DFT results

* Cu-Al compound CuAl, (110)-cut slab, about 10 Å thick, with Bi for the outermost Al: DFT (r2SCAN) density of states within about 0.2 eV of the Fermi level 0.416 states/eV per atom
* Ti2AlC MAX phase (P6_3/mmc), (10-10) face, 8.0 Å film: DFT (PBEsol) calculated band gap 0.0 eV [experiment: bulk Ti2AlC (MAX phase, P63/mmc): band gap 0 eV (a metal, no gap)]
* Na2LiS3 (sodium lithium sulfide) (Amm2): PET-OMat-S (machine-learned potential) highest zone-centre vibration of the computed cell 483.3 cm⁻¹
* ZrSnSSe3 (Cm): HSE06@PBE calculated smallest direct gap 1.475 eV